tetragonal Pd<sub>2</sub>Zn<sub>2</sub>Zr (100) (P4/mbm, tetragonal), 11.0 Å thick film by HSE -> vacuum work function 4.4 eV
W2Mo3Se10, Ta substituting for Mo (site 3 of 3) in a sheet, 16.7% Ta by r²SCAN+D3(BJ)-ATM -> vacuum work function 5.5 eV
cubic AlY<sub>3</sub> (111) (Pm-3m, cubic), 10.9 Å thick film by r²SCAN -> vacuum work function 3.5 eV
BaRhIn2, (001) film, about 8 Å thick, with Mg for the outermost In by r²SCAN -> vacuum work function 3.3 eV
V9W (P21/m), (010) surface, 6.3 Å film by r²SCAN -> vacuum work function 4.9 eV
trigonal BiCo<sub>2</sub>O<sub>6</sub> (11-20) (P-31m, trigonal), 9.7 Å thick film by r²SCAN -> vacuum work function 6.4 eV
monoclinic LaRuSn (001) (C2/m, monoclinic), 19.9 Å thick film by GGA-PBEsol -> vacuum work function 2.9 eV
Pt5PdCu6 (P2/m), (001) surface, 6.5 Å film by GGA-PBEsol -> vacuum work function 5.4 eV
CaY2Zn2, (100) film, about 12 Å thick (on the ordered crystal's own axes) by r²SCAN -> vacuum work function 3.6 eV
Zr2CoGa (P21/m), (110) surface, 9.1 Å film by MVS -> vacuum work function 4.6 eV
tetragonal Rh<sub>2</sub>Ta (001) (I4<sub>1</sub>/amd, tetragonal), 17.9 Å thick film by r²SCAN -> vacuum work function 4.8 eV
rhombohedral Al<sub>2</sub>Cu<sub>3</sub> (10-11) (R-3m, rhombohedral), 9.3 Å thick film by r²SCAN-L -> vacuum work function 4.3 eV
tetragonal PtRu<sub>4</sub>Sc<sub>5</sub> (101) (P4/mmm, tetragonal), 9.4 Å thick film by HSE -> vacuum work function 3.4 eV
orthorhombic BMn<sub>2</sub> (010) (Fddd, orthorhombic), 3.5 Å thick film by GGA-PBEsol (remark: doubtful) -> vacuum work function 4.3 eV
orthorhombic AgLaZn<sub>2</sub> (100) (Pnma, orthorhombic), 10.5 Å thick film by HSE -> vacuum work function 3.1 eV
tetragonal Au<sub>3</sub>BaSi (100) (I4mm, tetragonal), 9.3 Å thick film by GGA-PBEsol -> vacuum work function 3.6 eV
HfIn2 (Cmmm), (010) surface, 20.2 Å film by HSE -> vacuum work function 3.9 eV
tetragonal AlCaPt<sub>2</sub>Si (100) (P4/nmm, tetragonal), 16.5 Å thick film by optB86b-vdW -> vacuum work function 4.0 eV
tetragonal AgPdSr<sub>2</sub> (110) (P4/mmm, tetragonal), 7.9 Å thick film by r²SCAN -> vacuum work function 2.6 eV
Ag7Cu3 (P4/mmm), (101) surface, 8.5 Å film by LDA -> vacuum work function 4.7 eV
trigonal Al<sub>2</sub>C<sub>2</sub>NbZr<sub>3</sub> (11-20) (P3m1, trigonal), 4.8 Å thick film by r²SCAN -> vacuum work function 3.5 eV
hexagonal CuSbYb (11-20) (P6<sub>3</sub>mc, hexagonal), 8.9 Å thick film by GGA-PBEsol -> vacuum work function 3.5 eV
Ru2PtCuAl2 (P4/mmm), (110) surface, 6.4 Å film by r²SCAN+rVV10+SOC -> vacuum work function 4.9 eV
rhombohedral Al<sub>2</sub>CuNi<sub>2</sub> (11-20) (R3m, rhombohedral), 5.3 Å thick film by GGA-PBEsol -> vacuum work function 4.4 eV